Computed values

Co at the Mo(110)/TaN(0001) coincidence interface with Ta-terminated WC-type TaN, solute at its lowest-energy site, one per 1.05 nm², with TaN strained 1.4% and -0.7% to fit a 15:14 surface-cell match at 0.4° rotation by r2SCAN (remark: an idealized interface, with no sites tried inside the TaN) -> shortest Co–Mo interatomic distance involving the solute 2.66 Å, shortest Co–Ta interatomic distance involving the solute 2.72 Å, Bader charge of the Co solute -0.40 e, magnetic moment of the Co solute (Hirshfeld) 1.80 μ_B, Voronoi cell volume of the Co solute 15.8 Å3
gaseous AlH2(hmds), name: (bis(trimethylsilyl)amido)dihydridoaluminium by ωB97M-V without VV10//ωB97X-D3(BJ) -> dipole moment μ 0.89 D